Y6Co2Ru in Immm / DFT (r2SCAN) / plasma energy ħω_p 1.70 eV / square root of the mean-square Fermi velocity 1.91 ×10⁵ m/s / ρ$_{0λ}$ product 35.2 ×10⁻¹⁶ Ω m² / plasma frequency along the direction where it is lowest 1.38 eV / largest principal plasma frequency 1.95 eV / product of bulk resistivity and mean free path (ρ$_{0λ}$) along the optimal axis 27.2 ×10⁻¹⁶ Ω m²
Sc$_{2}$IrPtAl$_{4}$ in Amm2, No. 38 / DFT (r2SCAN) / hyperbolic bandwidth 0.00 eV / avg. Im ε$_{inter}$ for λ from 800 to 2500 nm 30
Tl$_{2}$OsBr$_{6}$ in I4/mmm, No. 139 / r2SCAN+rVV10 / minimum Os–Br interatomic distance 2.45 Å / minimum Tl–Br interatomic distance 3.56 Å
La7Sn3N2 in Cmmm / DFT (r2SCAN) / per-atom electron population of the occupied La(5d) states 1.9 / barycentre of the filled part of the La 5d band referenced to the Fermi energy -2.01 eV / per-atom electron population of the occupied La(4f) states 0.2 / barycentre of the filled part of the La 4f band referenced to the Fermi energy -1.83 eV / per-atom electron population of the occupied Sn(5s) states 1.4 / barycentre of the filled part of the Sn 5s band referenced to the Fermi energy -7.09 eV
BiCl3 in Pnma / r2SCAN+rVV10 shifted to the HSE06 gap / photon energy hν at the 1 per micron onset of direct absorption 4.47 eV / calculated E$_{onset}$ − E$_{g}$ 0.18 eV / photon energy hν at the 10 per micron onset of direct absorption 4.60 eV / α at 589 nm (direct transitions only) 0.00 per μm / limiting efficiency of a 0.5-micrometre-thick solar cell based on the direct absorption spectrum 0.0 %
MnRu$_{3}$Ir$_{12}$ in P4/mmm, No. 123 / DFT (r2SCAN) / net magnetization 0.2 Bohr magnetons per atom
Pd7SnSi2 in I4/mmm / DFT (r2SCAN) / calculated electronic band gap 0.0 eV
Pr$_{21}$Fe$_{8}$C$_{12}$Bi$_{7}$ in Fm-3m, No. 225 / DFT (r2SCAN) / N(E$_{F}$) 0.42 per eV per atom
In2SnSe4 in P-42m / r2SCAN+rVV10 shifted to the HSE06 gap / static refractive index n(0) 2.81 / high-frequency dielectric constant 7.89 / index of refraction at 589 nm 3.56 / long-wavelength Δn 0.194 / birefringence at 589 nm 1.352 / photon energy hν at the 1 per micron onset of direct absorption 1.54 eV
Pu$_{2}$O$_{5}$ in C2/c, No. 15 / DFT (r2SCAN) / energy above the hull (EAH) 31 meV atom⁻¹ / cohesion energy 6.00 eV atom⁻¹ / crystal density 8.43 g cm⁻³ / ΔE$_{f}$ with SOC -3.110 eV atom⁻¹
Tl$_{4}$SeI$_{2}$ in Pbam, No. 55 / r2SCAN+rVV10 / minimum Tl–Se interatomic distance 3.03 Å / minimum Tl–I interatomic distance 3.42 Å
Ta3Rh in P4/mmm / DFT (r2SCAN) / imaginary part of the dielectric constant due to interband transitions at 0.5 eV 77 / imaginary part of the dielectric constant due to interband transitions at 0.75 eV 65 / imaginary part of the dielectric constant due to interband transitions at 1 eV 46 / imaginary part of the dielectric constant due to interband transitions at 1.25 eV 42 / imaginary part of the dielectric constant due to interband transitions at 1.5 eV 37 / imaginary part of the dielectric constant due to interband transitions at 2 eV 24
HfGeS in P4/nmm, No. 129 / DFT (r2SCAN) / incompressibility 133 GPa
Cs$_{3}$Rb$_{3}$CaCl$_{8}$ in R-3m, No. 166 / r2SCAN+rVV10 / minimum Ca–Cl interatomic distance 2.76 Å / minimum Rb–Cl interatomic distance 3.24 Å / minimum Cs–Cl interatomic distance 3.41 Å
lanthanum titanium phosphide LaTiP2 in R-3m / DFT (r2SCAN) / unscreened free-carrier plasma energy ħω_p 3.91 eV / smallest principal value of unscreened ħω_p 3.82 eV / lowest plasmon energy ħω_pl 16.07 eV / solar absorptance α$_{s}$ (opaque) 55 % / T$_{vis}$ of a 10 nm film 32 % / hyperbolic bandwidth 0.00 eV
Hf$_{4}$GeSe$_{5}$ in C2/m, No. 12 / DFT (r2SCAN) / plasma energy ħω_p 3.22 eV / square root of the mean-square Fermi velocity 5.49 ×10⁵ m/s / ρ$_{0λ}$ product 27.8 ×10⁻¹⁶ Ω m² / plasma frequency along the direction where it is lowest 1.94 eV / largest principal plasma frequency 3.96 eV / product of bulk resistivity and mean free path (ρ$_{0λ}$) along the optimal axis 18.7 ×10⁻¹⁶ Ω m²
BiScS$_{2}$ in P1, No. 1 / r2SCAN+rVV10 / energy spacing of the two uppermost valence bands 0.92 eV
Ca2AuZn4Ge3 in P-4m2 / DFT (r2SCAN) / per-atom electron population of the occupied Au(5d) states 9.7 / barycentre of the filled part of the Au 5d band referenced to the Fermi energy -4.95 eV / per-atom electron population of the occupied Zn(3d) states 10 / barycentre of the filled part of the Zn 3d band referenced to the Fermi energy -7.78 eV / per-atom electron population of the occupied Ge(4s) states 1.7 / barycentre of the filled part of the Ge 4s band referenced to the Fermi energy -8.85 eV
CsNaPtCl$_{6}$ in P312, No. 149 / r2SCAN+rVV10 / hole effective mass in the ab plane 7.6 m_0 / m*$_{h}$,∥c 15 m_0
Sc$_{2}$Ta$_{4}$Sn$_{3}$C$_{3}$ in C2/c, No. 15 / DFT (r2SCAN) / cell volume per atom 16 Å³ per atom
Dy$_{6}$CrSi$_{2}$S$_{14}$ in P1, No. 1 / hybrid DFT (HSE06) (remark: 4f levels left out) / calculated min. direct gap 1.78 eV
BiMnNbO$_{5}$ in P-1, No. 2 / r2SCAN+U / mean Mn spin magnetic moment including the spin polarization it induces 5 Bohr magnetons
LaZn in Pnma / DFT (r2SCAN) / ε$_{1}$ at 633 nm -10 / imaginary permittivity ε″ at 633 nm 21
Ba7SbSe5 in Cmcm / hybrid DFT (HSE06) / calculated electronic band gap 0.1 eV